Compound  Symmetry  Functional  Volume after relaxation with a machine-learning interatomic potential instead of DFT [Å³ per atom]  Formation energy from a machine-learning potential on its own relaxed structure without DFT relaxation [eV per atom]  ΔE_MLIP vs. competing phases (MLIP-relaxed, not DFT-relaxed) [meV atom⁻¹]
N5Nb4Si  P3m1  a learned potential, on a structure that the potential relaxed and DFT didn't  10.78  -1.082  171
B4SiTi3  Pmmm  a learned potential, on a structure that the potential relaxed and DFT didn't  9.84  -0.820  145
O7Ti8  P1  a learned potential, on a structure that the potential relaxed and DFT didn't  11.66  -2.373  227
La7Ta6Te7  P4/mmm  a learned potential, on a structure that the potential relaxed and DFT didn't  28.14  -1.043  199
AuO24Sn7Sr8  P-1  a learned potential, on a structure that the potential relaxed and DFT didn't  13.00  -2.419  53
NaBa2BO4  Pmn21  a learned potential, on a structure that the potential relaxed and DFT didn't  17.19  -2.730  124
INaSe4Zn4  P2_13  a learned potential, on a structure that the potential relaxed and DFT didn't  23.75  -0.905  121
ordered Ba0.75Ca0.25Al2  Pmma  a learned potential, on a structure that the potential relaxed and DFT didn't  25.64  -0.300  13
Si2TaW3  P-62m  a learned potential, on a structure that the potential relaxed and DFT didn't  14.85  -0.220  72
Hf3In20N24  P31m  a learned potential, on a structure that the potential relaxed and DFT didn't  15.60  -0.214  83
CNV2  P6_3/mmc  a learned potential, on a structure that the potential relaxed and DFT didn't  8.81  -0.796  67
Ir2Si2Y5  Pnma  a learned potential, on a structure that the potential relaxed and DFT didn't  22.47  -0.767  94
CuSb  Cmcm  a learned potential, on a structure that the potential relaxed and DFT didn't  19.91  0.092  132
Ca7La16BeSn8O48  R3  a learned potential, on a structure that the potential relaxed and DFT didn't  14.09  -3.152  61
IrLa2  Pnnm  a learned potential, on a structure that the potential relaxed and DFT didn't  32.59  -0.492  57
Ba3F11Ta  Cm  a learned potential, on a structure that the potential relaxed and DFT didn't  15.25  -3.850  92